DFT results

When ordered Hf0.75Ti0.25Fe2 (R3m, No. 160) is calculated with PBEsol+DMFT, the largest local d moment surviving at long times in the paramagnet is 0.942 Bohr magnetons, the largest instantaneous d-electron local moment is 2.030 Bohr magnetons and the quasiparticle mass renormalisation is 2.147. We ran PBEsol+DMFT on Mn7Pd9 (I4/mmm, No. 139) (-1.2% biaxial strain in the (110) plane) (remark: not the ground state) and found that its largest local d moment surviving at long times in the paramagnet is 4.004 Bohr magnetons and its largest instantaneous d-electron local moment is 4.087 Bohr magnetons. When Co4Ni (Immm, No. 71) is calculated with PBEsol+DMFT, the largest local d moment surviving at long times in the paramagnet is 0.799 Bohr magnetons, the largest instantaneous d-electron local moment is 1.617 Bohr magnetons and the quasiparticle mass renormalisation is 2.179. When ZnFe2O4 (zinc ferrite) (I41/amd, No. 141) is calculated with PBEsol+DMFT, the largest local d moment surviving at long times in the paramagnet is 4.707 Bohr magnetons and the largest instantaneous d-electron local moment is 4.734 Bohr magnetons. We ran PBEsol+DMFT on CrMoN4V2 (P-6m2, No. 187) and found that its largest local d moment surviving at long times in the paramagnet is 0.305 Bohr magnetons, its largest instantaneous d-electron local moment is 1.923 Bohr magnetons and its quasiparticle mass renormalisation is 1.353. We ran PBEsol+DMFT on CaIrNi (Imma, No. 74) and found that its largest local d moment surviving at long times in the paramagnet is 0.149 Bohr magnetons, its largest instantaneous d-electron local moment is 0.994 Bohr magnetons and its quasiparticle mass renormalisation is 1.356. We ran PBEsol+DMFT on L10 CoPt (P4/mmm) and found that its largest local d moment surviving at long times in the paramagnet is 1.226 Bohr magnetons, its largest instantaneous d-electron local moment is 1.781 Bohr magnetons and its quasiparticle mass renormalisation is 2.750. We ran PBEsol+DMFT on NiO6Sc2V (R3, No. 146) and found that its largest local d moment surviving at long times in the paramagnet is 1.847 Bohr magnetons and its largest instantaneous d-electron local moment is 1.898 Bohr magnetons.